At the GGA-PBEsol level, S2 Se2 Te2 W3 (Imm2) (remark: doubtful: it includes the strain energy of another functional's geometry) shows an energy of mixing from W3S2Se4 and W3S2Te4 in the P-6m2 structure of -1.694 meV/atom.